First-principles data

At the PBEsol on rescaled r2SCAN geometries level, a free-standing 1.24 nm thick (010) film of TiSi2 (space group Fddd) (with a the shortest axis and c the longest, 18 atomic layers, both faces Si-terminated and cut 0.72 Å above the next Ti layer, with 4.9 F atoms/nm² adsorbed in an ordered layer on the top face) (remark: not checked against measurements) shows an adsorption energy per F atom relative to ½ F₂ (negative = bound, no ZPE) of -4.22 eV.